DFT results

Formula & Space group & Theory & Volume [Å³ per atom] \\
\hline
monoclinic CdCs$_{2}$F$_{6}$Rb & C2/m, #12 & r2SCAN meta-GGA & 21 \\